Simulation summary

Crystal & Space group & System & experiment & Theory & Remark & Result \\
\hline
triclinic Ba₈LaCr₇F₄₀ & P1 & gap: own, wavelength: 589, thickness: 500 & - & r²SCAN+U with independent particles and r²SCAN+U's gap & - & absorption coefficient at 589 nm 0.00 per μm; limiting solar efficiency of a film 500 nm thick 0.0 %; electronic permittivity by independent particles 2.62; Abbe number 51.4 \\
SrFe2AsP & I4mm & (001) surface & - & RPBE & - & adsorption energy of N by RPBE 0.41 eV \\
triclinic Sr₇Mn₄GaSb₄O₂₄ & P1 & - & - & HSE06 & - & volume 12.7 Å³/atom \\
orthorhombic DyRhCu & Imma & - & - & r²SCAN & 4f levels left out & theoretical band gap 0.00 eV \\
monoclinic Hf₁₅VO₃₂ & Cm & (1 0 0) slab & - & r²SCAN & - & surface energy 1.26 J/m2 \\
Ag2ZnSiO4 & Pc & - & - & r²SCAN & - & density 5.96 g/cm³; energy above competing phases 15 meV/atom; cohesive energy 4.49 eV/atom \\
tetragonal Ga₂GeS & I4̄2d & carriers: electrons & - & HSE06 & - & electron mass in HSE06, in the lightest direction 0.10 mₑ; electron mass in HSE06, in the heaviest direction 0.11 mₑ; assured density-of-states mass of the electrons in HSE06 0.10 mₑ; complexity factor of the electrons in HSE06 0.9; assured complexity factor of the electrons in HSE06 0.9; least vertical distance from the electrons' band to the next, near its edge, in HSE06 0.63 eV \\
triclinic Rb₄In₂Te₅ & P1̄ & - & - & HSE06 & - & theoretical band gap 2.20 eV \\
half-Heusler LiZnN & - & - & - & the study of doping limits (r²SCAN, against HSE06's band edges) & - & n-type doping limit below the conduction-band bottom 0.75 eV; p-type doping limit above the valence-band top 0.02 eV; higher doping limit 0.75 eV \\
trigonal Y₃As₂Te & P3̄m1 & interstitial P & - & r²SCAN+rVV10 & - & binding energy of one added P atom -2.35 eV; volume that one added P atom takes up 30.4 Å³; change of the cell's net moment with one P atom added 0.00 μB \\
orthorhombic TaGe & Pnma & - & - & r²SCAN & - & formation energy -0.07 eV/atom \\
monoclinic Pb₂CdTeO₆ & P2₁/c & - & - & r²SCAN & - & shear modulus 34 GPa; Young's modulus 90 GPa \\
CoSn3Ge8Te12 & P1 & - & - & r²SCAN+rVV10 & - & theoretical band gap 0.00 eV \\
MgWO4 & Cmmm & - & MgWO4 (P2/c): formation enthalpy -345.2 kcal/mol, or -2.495 eV/atom (298 K) & r²SCAN & - & formation energy -2.50 eV/atom \\
monoclinic Ga₃BN₄ & Cm & - & - & r²SCAN+rVV10 & - & density 5.80 g/cm³; energy above competing phases 259 meV/atom; cohesive energy 4.95 eV/atom \\
hexagonal EuPd₂Al₃ & P6/mmm & - & - & r²SCAN & - & mean energy of a set of vacancies 1.37 eV \\